DFT results

Within r2SCAN+rVV10, Sr3CaRh (C2221) is found to have an exfoliation energy (E_exf) of 48.1 meV Å⁻², an exfoliation energy E_exf of 273 meV per atom, a monolayer DOS at EF of 0.72 per eV per atom, a monolayer WF of 2.62 eV and a monolayer thickness excluding van der Waals radii of 4.72 Å.
Within r2SCAN+rVV10, MnZrSe4 (No. 12) is found to have an exfoliation energy (E_exf) of 19.9 meV Å⁻², an exfoliation energy E_exf of 77 meV per atom, a monolayer DOS at EF of 0.18 per eV per atom, a single-layer band overlap of 0.29 eV and a monolayer WF of 5.62 eV.
C9H6CoN8O2 (No. 5) was studied in r2SCAN+rVV10, where its exfoliation energy (E_exf) equals 30.5 meV Å⁻², its exfoliation energy E_exf equals 41 meV per atom, its monolayer ionization energy equals 5.08 eV, its monolayer electron affinity equals 3.52 eV and its monolayer thickness excluding van der Waals radii equals 10.40 Å.
Within r2SCAN+rVV10, CuAuBr4 (No. 15) is found to have an exfoliation energy (E_exf) of 12.8 meV Å⁻², an exfoliation energy E_exf of 57 meV per atom and an exfoliation energy for a more favorable stacking order of 16.5 meV Å⁻².